We ran rev-vdW-DF2 on a free-standing 2D crystal of HfSn2Se6 (No. 162) (2 layers) and found that its IP is 6.20 eV.
When FeRuCo6Ni6 (No. 38) is calculated with PBEsol, the E_form is 0.03 eV per atom.
When HfNb4N5 (No. 87) is calculated with r2SCAN, the lattice parameter a is 7.094 Å and the cell length c is 4.370 Å.
When AgInBi (No. 216) is calculated with PBEsol+D3(BJ) (remark: doubtful), the density of states within about 0.2 eV of the Fermi energy is 0.624 states/eV per atom and the mean carrier speed at the Fermi energy is 8.039 10⁵ m/s.
When an I-on-Te substitution (next to 2 Hf and 1 Zr) in Hf3ZrS5Te3 (No. 6) (1 in 6) is calculated with r2SCAN+D3(BJ), the lattice parameter a is 6.498 Å, the b-axis length is 3.765 Å, the cell length c is 12.67 Å, the average distance from the impurity site to the 3 nearest atoms is 2.945 Å and the volumetric strain based on volume per atom is 0.515 %.
When a S-on-Te substitution (3-fold site) in GeBi2Te4 (No. 166) (1 in 16) is calculated with r2SCAN+rVV10, the substitution energy is -0.17 eV.
When a Mo-on-Mg substitution (4-fold site) in magnesium boron nitride (No. 194) (1 in 24) is calculated with r2SCAN+rVV10 (remark: doubtful: differences from other cells or methods may come from unequal k-meshes, smearings or other settings), the largest local spin magnetic moment μ_spin is 0.924 Bohr magnetons.
When a neutral W vacancy (site 2 of 2) in W4Mo3 (No. 12) (28-atom cell) is calculated with r2SCAN+D3(BJ)+SOC, the density of states within about 0.4 eV of the Fermi energy is 0.519 states/eV per atom.
When Ca4AlSn3 (No. 140) is calculated with PET-OMat-S (machine-learned potential), the lowest zone-centre optic mode frequency (negative when imaginary) is 72.39 1/cm.
We ran PBEsol on the (11-20) surface plane of BeZn2Se2Te (No. 156) (8.0 Å film) and found that its IP is 5.60 eV.
When a neutral Mg interstitial in Mg3CuAl3Ge2 (No. 157) (27-atom cell, from the pure elements) is calculated with PET-MAD-S 1.6 (machine-learned potential) (remark: doubtful: a label or description may not fit the structure that was computed), the E_f is 2.50 eV.
When Fe4Si5Ge3 (C2) is calculated with WC (remark: doubtful: it includes the strain energy of another functional's geometry), the mixing energy relative to FeGe2 and FeSi2 in the P42/mnm structure is 15.15 meV/atom.
When the (100) surface plane of FeCoPt2 (No. 139) (9.4 Å film) is calculated with LDA, the magnetization M is 1.37 μB per atom.
We ran TM on ScZrTaO6 (No. 102) and found that its m_h* (harmonic average over directions) is 2.052 m_e.
When the (110) surface plane of HfTiGe4 (No. 12) (8.9 Å film) is calculated with r2SCAN, the E_vac − E_F is 4.35 eV.
When CoPt3Al4 (No. 229) is calculated with PET-OMat-S (machine-learned potential), the transverse elastic wave velocity in the polycrystal is 2.030 km s⁻¹ and the elastic-constant Debye temperature T_D is 282.4 K.
When ZrSnS4 (No. 12) is calculated with r2SCAN+D3(BJ), the mean layer spacing is 5.913 Å.
We ran LDA on MnAsSe4 (No. 12) (remark: doubtful: it includes the strain energy of another functional's geometry) and found that its E_form is -0.16 eV per atom.
When the (100) surface plane of V5Al3 (No. 139) (5.5 Å film) is calculated with r2SCAN, the density of states within about 0.2 eV of the Fermi energy is 0.879 states/eV per atom.
We ran HSE06 on a slab cut parallel to the (001) plane of MgYPd (about 13 Å thick (on the ordered crystal's own axes), with La for the outermost Y) and found that its density of states within about 0.2 eV of the Fermi energy is 0.612 states/eV per atom.
We ran PBEsol+DMFT on SrMnF5 (C2/c) (remark: not the ground state) and found that its largest persistent d-electron local moment in the paramagnet is 3.921 Bohr magnetons and its maximum instantaneous local moment of a d shell is 3.968 Bohr magnetons.
We ran HSE06 on the (11-20) surface plane of NaGdSe2 (No. 166) (6.2 Å film) and found that its calculated VBM–CBM gap is 1.91 eV.
We ran PBEsol on copper(II) hexafluorozirconate (No. 12) and found that its magnetization M is 0.12 μB per atom.
We ran OFR2 on a neutral Sc interstitial in Sc2Sn3Bi (No. 141) (24-atom cell) and found that its density of states within about 0.4 eV of the Fermi energy is 0.508 states/eV per atom.